diamond cubic Si (Fd-3m), Zn on Si's site, charge 0, spin 1, about C3v symmetry, nucleus: Si with 4 Si at 2.35 to 2.36 Å, 6.01 Å from the atom with the most spin, mean of 3 alike
functional: r²SCAN on HSE06 geometries
remark: the ground state is unsure; sensitive to the k-mesh; the isotropic part lacks core polarization
Fermi-contact hyperfine coupling a for silicon-29: -4.84 MHz
²⁹Si anisotropic HFCC A_aniso (A∥ = A_iso + 2A_aniso): -1.63 MHz